Computed values

With PET-OMat-S (machine-learned potential), we obtain for the Li-Rh-Al compound LiRh2Al (Fm-3m) a V/N of 13 Å³ per atom.
With PET-MAD-S 1.6 (machine-learned potential), we obtain for Mg4AlNbO8 (magnesium aluminum niobium oxide) (F-43m) (remark: without LO-TO splitting) a highest-frequency Γ mode without LO–TO splitting of 842 cm^-1.
Calculations on the Re-Co-Ga compound Re2CoGa (F-43m) with OFR2 yield a density of states within about 0.2 eV of the Fermi energy of 0.321 states/eV per atom, an avg. Fermi velocity vF of 3.408 10⁵ m/s, a spin polarization near EF of 30.71 % and a maximum local spin moment of 1.429 μB.
With rVV10, we obtain for tin sesquiselenide (Sn2Se3) (P-3m1) a V/N of 27 Å³ per atom.
With DFT-PBEsol, we obtain for Mn2Al2SiGe (Imma) an E_f of -0.3 eV/atom.
With DFT-PBEsol, we obtain for Yb2BiTe (ytterbium bismuth telluride) (R-3m) (remark: doubtful) a V/N of 30 Å³ per atom.
With RS-DDH, we obtain for HgGaI4 (mercury gallium iodide) (P-1) a calculated VBM–CBM gap of 3.2 eV.
With DFT (LDA), we obtain for Cd5Sn3Se8 (cadmium tin selenide) (R-3m) (+3% (0001) biaxial strain) a V/N of 24 Å³ per atom.
Calculations on BaCuAlSi2 (I-4m2) (-0.8% uniaxial strain along [001]) with hybrid DFT (HSE06) yield a calculated VBM–CBM gap of 0.0 eV.
With PET-OMat-S (machine-learned potential), we obtain for the Pd-Ga-In compound PdGaIn4 (P4/mmm) a lowest zone-center optical phonon frequency (negative if imaginary) of 58.94 cm^-1.
Calculations on Pb2MgSSe2 (Imm2) with DFT (r2SCAN) yield an electron effective mass of 0.24 mₑ.
Calculations on Sn2CdBeSbAs3 (Cm) with DFT (r2SCAN) yield a lattice parameter a of 8.508 Å, a unit cell dimension b of 8.517 Å, a unit-cell parameter c of 7.201 Å, a volumetric mass density of 5.524 g/cm3, an average nearest-neighbour interatomic distance of 2.428 Å and a lattice parameter β (conventional cell) of 125.7 deg.
Calculations on NaAg4Cl5 (sodium silver chloride) (I4/mmm) with r2SCAN+D4 yield an E_f of -1.0 eV/atom.
With SCAN+rVV10, we obtain for Na2ZnSiS2Se2 (Fmm2) (+2.4% biaxial strain in the (010) plane) an E_strain of 8.119 meV/atom and an average in-plane normal stress (+ tensile, − compressive) of 2.246 GPa.
With r2SCAN+D3(BJ), we obtain for GaTe (R-3m) a calculated VBM–CBM gap of 0.5 eV. Experiment gives GaTe (layered, C2/m) a band gap of 1.8 eV (0 K).
With optB88-vdW, we obtain for the Zr-V-W compound ZrV4W (F-43m) (under 9 GPa pressure) a V/N of 15 Å³ per atom.